Calculated properties

α-cristobalite SiO2(101) with 4.9 single silanols per nm², reaction O-Co(C5H5)* + NH3 → O-Co(NH2)* + CpH (co-reactant's ligand exchange; following O-H* + CoCp2 → O-Co(C5H5)* + CpH; the grafted Co is bonded to one O and one OH of the surface), 1.63 nm² cell; rev-vdW-DF2//r²SCAN+rVV10 (remark: not checked against measurements; its electronic state is in doubt; the reference surface isn't in its lowest form); ΔE_ads before reaction (negative if bound) -1.43 eV; reaction energy after desorption of the gaseous product, relative to the separated reactants 1.46 eV; reaction energy ΔE, separated reactants → separated products, at the most favorable site found 1.13 eV; reaction energy ΔE, separated reactants → adsorbed products (before desorption) -0.08 eV
hydroxylated m-HfO2(-111) (2.3 terminal OH nm⁻², 2.3 bridging OH nm⁻²), reaction O-Mg(C5H5)* + H2O → O-Mg(OH)* + CpH (co-reactant's ligand exchange; following O-H* + MgCp2 → O-Mg(C5H5)* + CpH; the grafted Mg is bonded to two O and one OH of the surface), lateral cell size 1.31 nm²; HSE06-D3(BJ)//r²SCAN+rVV10 (remark: not checked against measurements); pre-reaction adsorption energy (negative = energetically favorable) -1.33 eV; ΔE from infinitely separated reactants to infinitely separated products 0.01 eV; ΔE_rxn (separated reactants → separated products, best site found) -0.23 eV; ΔE (separated reactants → adsorbed products, before desorption) -1.08 eV; E_des of the gas-phase product 1.09 eV
(0001) face of β-Si3N4 bearing 6.0 NH2 and 6.0 NH per 100 Å², reaction N-SiH2(SiH3)* + NH3 → N-SiH2(NH2)* + SiH4 (co-reactant's ligand exchange; following N-H* + Si3H8 → N-SiH2(SiH3)* + SiH4; the grafted Si is bonded to one NH of the surface), lateral cell size 1.50 nm²; r²SCAN+rVV10 (remark: not checked against measurements); pre-reaction adsorption energy (negative = energetically favorable) -0.36 eV; ΔE from infinitely separated reactants to infinitely separated products -0.57 eV; ΔE (separated reactants → adsorbed products, before desorption) -0.78 eV; E_des of the gas-phase product 0.21 eV
Ge(100)-(2×1) with one SH and one H on each dimer, all SH on the same side of the dimer row, etch step (*Ge)2(*GeH)Ge(SH) + HF(g) → (*Ge)(*GeH)GeF(SH) + *GeH (HF breaking the Ge-Ge back bond), site Ge starting with bonds to S at 2.26 Å and to Ge at 2.45, 2.46, 2.50 Å, 1.28 nm² cell; HSE06-D3(BJ)//r²SCAN+rVV10 (remark: not checked against measurements); adsorption energy of the reactant in the initial state, negative when bound -0.43 eV; energy change from the separated reactants to the product 0.60 eV; reaction energy from the separated reactants to the product, at the best site found 0.38 eV